## Re single atom on defective free-standing 1H-MoSe2 monolayer with a seven-atom vacancy (1 Mo + its 6 Se neighbours), at its landing site
r2SCAN+rVV10 results
q_Bader(Re): 0.05 e
local magnetic moment on the Re atom from Hirshfeld partitioning: 0.17 μB
total spin magnetic moment: 1 μB
shortest Re–Se interatomic distance: 2.46 Å
shortest Re–Mo interatomic distance: 2.58 Å